Simulation summary

1. lone platinum atom on a free-standing one-layer 1H-MoS$_2$ membrane with one vacant S column (two S atoms missing): HSE06+rVV10 on r²SCAN+rVV10 geometries (remark: not checked against measurements) through-plane migration barrier across the sheet from the landing site 2.66 eV
2. low-density amorphous structure of InGaZnO$_4$ at 5.53 grams per cubic centimetre, O atom (bonded to 2 In and 1 Zn; 3.56 Å from the defect) at interstitial H (charge -1; as a hydroxyl; nearest metals Ga at 2.4 Å, Ga at 2.5 Å, Zn at 2.5 Å, Zn at 2.7 Å and In at 2.9 Å): LAK on r²SCAN geometries (remark: such values missed their lab check; a learned potential made the glass; metals trap two of the electrons, and in HSE06 such forms are almost never as stable as charge +1; includes a lasting rearrangement of the glass) ¹⁷O quadrupole coupling constant (C_Q) 4.48 MHz
3. the reaction SiHF* → SiF* + H* on Si-terminated CoSi2(111): r²SCAN+rVV10//rev-vdW-DF2 (remark: not checked against measurements) surface reaction energy ΔE, each adsorbate in its own cell -0.38 eV
4. Rh (Fm$\bar{3}$m, no. 225), substitutional Pb on the Rh site at the maximum of the generalized stacking fault energy (GSFE) curve for 1/6[11$\bar{2}$] slip on the (111) plane: RPBE on r²SCAN geometries (remark: not checked against measurements) ΔE$_{seg}$ (site adjacent to the fault plane, nearest position, negative = segregation favored) -0.235 eV